3C-SiC (F-43m) containing 3.0×10²¹ cm⁻³ of substitutional Al_C (6.25% of the C sublattice), neutral dopants in a periodic supercell, undoped r2SCAN lattice parameters, without SOC / LAK on r²SCAN geometries (remark: not checked against measurements; its carriers are neither clearly free nor bound; the valence band edge is ill-defined) / calculated mean energy of the lowest minority-spin impurity band in the gap (above the valence band edge): 1.07 eV / calculated bottom of the lowest minority-spin impurity band in the gap (above the valence band edge): 0.88 eV / calculated top of the lowest minority-spin impurity band in the gap (above the valence band edge): 1.73 eV / filling of the lowest minority-spin dopant-induced band in the energy gap: 96 % / share on Al of the lowest minority-spin impurity band in the gap: 22 % / projection of the lowest minority-spin in-gap impurity band onto the atoms adjacent to Al: 34 %
Al-substituted 4H-SiC (P63mc, 2.08% of C atoms replaced, dopant density 1.0×10²¹ cm⁻³), ordered array of neutral impurities on hexagonal (h) sites, 4 nearest-neighbor Si, pure host's r2SCAN lattice, local symmetry 3m, spin-orbit coupling neglected / HSE06 on r²SCAN geometries (remark: not checked against measurements; another form is close in energy, and other methods may prefer it; the valence band edge is ill-defined) / calculated mean energy of the lowest minority-spin impurity band in the gap (above the valence band edge): 0.94 eV / calculated bottom of the lowest minority-spin impurity band in the gap (above the valence band edge): 0.91 eV / calculated top of the lowest minority-spin impurity band in the gap (above the valence band edge): 0.95 eV / filling of the lowest minority-spin dopant-induced band in the energy gap: 100 % / share on Al of the lowest minority-spin impurity band in the gap: 20 % / projection of the lowest minority-spin in-gap impurity band onto the atoms adjacent to Al: 31 %
In-substituted 4H-SiC (P63mc, 6.25% of C atoms replaced, dopant density 3.0×10²¹ cm⁻³), ordered array of neutral impurities on hexagonal (h) sites, 4 nearest-neighbor Si, pure host's r2SCAN lattice, local symmetry 3m, spin-orbit coupling neglected / HSE06 on r²SCAN geometries (remark: not checked against measurements; another form is close in energy, and other methods may prefer it) / calculated mean energy of the lowest minority-spin impurity band in the gap (above the valence band edge): 0.58 eV / calculated bottom of the lowest minority-spin impurity band in the gap (above the valence band edge): 0.14 eV / calculated top of the lowest minority-spin impurity band in the gap (above the valence band edge): 0.82 eV / filling of the lowest minority-spin dopant-induced band in the energy gap: 100 % / share on In of the lowest minority-spin impurity band in the gap: 19 % / projection of the lowest minority-spin in-gap impurity band onto the atoms adjacent to In: 30 %
3C-SiC (F-43m) with Al on 3.12% of the C sites (1.5×10²¹ cm⁻³), periodic array of neutral dopants, at the undoped r2SCAN lattice, no spin-orbit coupling / HSE06 on r²SCAN geometries (remark: not checked against measurements; the valence band edge is ill-defined) / calculated mean energy of the lowest minority-spin impurity band in the gap (above the valence band edge): 1.11 eV / calculated bottom of the lowest minority-spin impurity band in the gap (above the valence band edge): 1.10 eV / calculated top of the lowest minority-spin impurity band in the gap (above the valence band edge): 1.76 eV / filling of the lowest minority-spin dopant-induced band in the energy gap: 100 % / share on Al of the lowest minority-spin impurity band in the gap: 22 % / projection of the lowest minority-spin in-gap impurity band onto the atoms adjacent to Al: 34 %